First-principles data

Calculations on the point defect C<sub>Ga</sub> (site 2 of 4) in ordered GaSe<sub>0.25</sub>S<sub>0.75</sub> (No. 156) (1 in every 16 substituted) with PBE+D3(BJ) (remark: doubtful: the moment doesn't fit the electron count, so bands are partly filled on this k-mesh) yield a net spin magnetisation per cell of 0.556 μB and a largest atomic spin magnetic moment of 0.048 μB.